When C on O's site next to Ge on Al's site in α-Al2O3 (R-3c) (charge -1) is calculated with r2SCAN (remark: such values missed their lab check), the O 1s XPS binding energy shift from the pristine host (initial-state approximation, one atom 3.0 Å away from the defect center) is -0.52 eV, the O 1s XPS binding energy shift from the pristine host (initial-state approximation, one atom 3.1 Å away from the defect center) is -0.61 eV, the O 1s XPS binding energy shift from the pristine host (initial-state approximation, one atom 3.4 Å away from the defect center) is -0.84 eV and the O 1s XPS binding energy shift from the pristine host (initial-state approximation, one atom 3.5 Å away from the defect center) is -0.78 eV.

When Al(C2H5)2I adsorbed on Al-terminated Al3Ta(110) is calculated with rev-vdW-DF2 (remark: some starts fell apart, so it may be short-lived), the length of the Al–I bond in the adsorbed state is 2.82 Å.

When the reaction O-SiH3* + H2O + H2O → O-SiH2(OH)* + H2 + H2O (co-reactant's ligand exchange; following O-H* + SiH3(NiPr2) → O-SiH3* + HNiPr2; the grafted Si is bonded to one O of the surface) on α-cristobalite SiO2(101) with 4.9 Q3 silanols (single Si-OH) per nm² (1.63 nm² surface cell) is calculated with r2SCAN+rVV10, the lower bound on the TS imaginary frequency is 238 1/cm.

When the bond-breaking step that turns adsorbed CH3O into adsorbed CH3 plus oxygen adatom on Co/Si-terminated CoSi(100) is calculated with harmonic transition-state theory on optB88-vdW//rev-vdW-DF2 (remark: the same calculation in rev-vdW-DF2 missed its lab check on barriers), the base-10 logarithm of the forward reaction rate constant in s⁻¹ at 200 °C is -1.8, the base-10 logarithm of the forward reaction rate constant in s⁻¹ at 300 °C is 0.8, the base-10 logarithm of the forward reaction rate constant in s⁻¹ at 400 °C is 2.7 and the log10 of the site-normalized backward rate constant in s⁻¹ at unit coverages, 300 °C is -3.2.

We ran PBE0-D3(BJ)//ωB97X-D3(BJ) on the gas-phase dissociative ionization e⁻ + La(NH2)2 → La(NH2) + NH2⁺ + 2 e⁻ (remark: not checked against measurements) and found that its thermochemical threshold at 0 K is 14.92 eV.

We ran r2SCAN on HSE06 geometries on a Fe interstitial defect in monoclinic hafnia (charge +2, spin 2, about Ci symmetry, nucleus: Hf with 7 O at 2.04 to 2.22 Å, 2.99 Å from the atom with the most spin, mean of 2 alike) and found that its net spin within the atom's Voronoi cell is -0.001 electrons.

When the V–Ge pair (neutral atoms, isolated) (lowest-lying electronic state obtained) is calculated with scalar-relativistic r2SCAN, the energy of the next electron configuration found above the lowest at 0.45 Å separation is 0.72 eV, the energy of the next electron configuration found above the lowest at 0.5 Å separation is 0.75 eV, the energy of the next electron configuration found above the lowest at 0.8 Å separation is 0.47 eV, the energy of the next electron configuration found above the lowest at 1 Å separation is 0.29 eV, the energy of the next electron configuration found above the lowest at 1.1 Å separation is 0.79 eV and the energy of the next electron configuration found above the lowest at 1.3 Å separation is 0.66 eV.

We ran ωB97M-V/C-PCM//B3LYP-D4 on OH⁻ attack on a GaCl2(H2O)-AsH2 cluster representing GaAs with Ga–As bond rupture in aqueous medium (3 extra explicit H2O, [etchant] = 1 M, hydrolysis pathway) (remark: this method missed its lab check; the change with temperature is unreliable; the metal has fewer neighbors than in many solids, so may react far more easily than its film; the metal may hold too few waters; ωB97M-V's barriers on metals are below measured ones) and found that its log10(k_Eyring/s⁻¹) per bond at 80 °C with 1 mol/L etchant is -1.8.